monoclinic Ti6C3ON2 (C2/m)
functional: r2SCAN meta-GGA
interband ε2 (0.5 eV): 66
interband ε2 (0.75 eV): 40
interband ε2 (1 eV): 16
interband ε2 (1.25 eV): 11
interband ε2 (1.5 eV): 8.1
interband ε2 (2 eV): 6.1